Computed values

SnPb3O8 [Pm] by MACE-MPA-0 (machine-learned potential) → bulk modulus 102 GPa
HfTiSSe3 [C2/m], two-dimensional (2D) nanosheet, 2-layer stack by rev-vdW-DF2 → work function φ 5.7 eV
Ca3N [P63/mcm], neutral N vacancy, 24-atom cell by r²SCAN+D3(BJ)-ATM → electronic density of states near the Fermi level (within about 0.4 eV) 0.598 states/eV per atom
In3GaP2As2 [R3m], arsenic-site germanium (Ge_As) (site 3 of 4), site fraction 1/12 by r²SCAN+SOC (remark: doubtful: it includes the strain energy of another functional's geometry) → substitutional energy 1.5 eV
HfZrVS6 [R3], two-dimensional (2D) nanosheet, 1 monolayer by r²SCAN+D3(BJ) → formation energy from the elements -1.5 eV atom⁻¹
WRuCu2Al6 [Amm2], neutral tungsten antisite on the copper site (W_Cu) (14-fold site), 30-atom cell, μi = μi(pure element) by hybrid DFT (HSE06) (remark: doubtful: it includes the strain energy of another functional's geometry) → ΔEf 0.3 eV
(010) Ca2ZnNAs surface [P2_1/m], 3.8 Å thin film by DFT (r2SCAN) → ionization potential (IP) 2.9 eV
Ga3AlP4 [P3m1], aluminum-site lead (Pb_Al) (site 1 of 2), site fraction 1/6 by B1WC → calculated widest band gap in the vicinity of the Fermi level 0.654 eV, calculated E_LUMO − E_HOMO 0.000 eV
NbV4Ru [Amm2] by OFR2 (remark: doubtful: it includes the strain energy of another functional's geometry) → ΔH_mix relative to Nb5Ru (Cmmm) and V5Ru (Cmmm) 39.87 meV atom⁻¹
(001) Pt2GaSi surface [P2_1/m], 12.5 Å thin film by DFT (r2SCAN) → E_surf 1.4 J/m²
(10-10) MgIn2P2 surface [P6_3/mmc], 6.8 Å thin film by hybrid DFT (HSE06) (remark: doubtful: it includes the strain energy of another functional's geometry) → E_surf 1.2 J/m²
YScZnIn [F-43m] by SG4 → electronic density of states near the Fermi level (within about 0.4 eV) 0.715 states/eV per atom
alpha-yttrium dicarbide by DFT (r2SCAN) → electronic density of states near the Fermi level (within about 0.4 eV) 0.246 states/eV per atom
SnHfNb2S8 [P2/m], neutral niobium vacancy (V_Nb) (site 1 of 2), 24-atom host supercell by r²SCAN+D3(BJ) (remark: doubtful: the cell, or its vacuum, may be too small for this result) → electronic density of states near the Fermi level (within about 0.4 eV) 0.431 states/eV per atom
Rh2Pt [P-3m1], platinum-site silver (Ag_Pt), site fraction 1/9 by hybrid DFT (HSE06) → substitutional energy 0.9 eV
(100) LaPt3Sb surface [I4mm], 8.3 Å thin film by DFT (PBEsol) → electronic density of states near the Fermi level (within about 0.2 eV) 0.635 states/eV per atom
(10-10) PrCd2 surface [P6/mmm], 8.8 Å thin film by DFT (PBEsol) → average nearest-neighbour interatomic distance 3.010 angstrom, slab thickness between the outermost nuclei 7.512 angstrom, minimum interatomic distance 2.933 angstrom
Ca2Cu4GaSi3 [P-4m2], neutral calcium antisite on the copper site (Ca_Cu) (site 1 of 3), 30-atom host supercell by hybrid DFT (HSE06) → electronic density of states near the Fermi level (within about 0.4 eV) 0.312 states/eV per atom
(001) RbFeS2 surface [C2/c], 4.8 Å thin film by DFT (PBEsol) → E_vac − E_CBM 4.4 eV
Ti2PdCu2 [P4/nmm] by PET-MAD-S 1.6 (machine-learned potential) → cell volume per atom 14 Å3/atom
(100) SrScAs surface [P4/nmm], 14.9 Å thin film by hybrid DFT (HSE06) → work function φ 3.1 eV
In3GaSe4 [Cm], two-dimensional (2D) nanosheet, 2-layer stack by HSE06+D3(BJ) → calculated minimum direct band gap 1.902 eV
Li2O [Fm-3m], P substituting for O, 1 in 16 by DFT-LDA (remark: doubtful: it includes the strain energy of another functional's geometry) → substitutional energy 8.1 eV
Ti3CoRu2Si3 [Amm2] by SevenNet-0 (machine-learned potential) → formation energy from the elements -0.9 eV atom⁻¹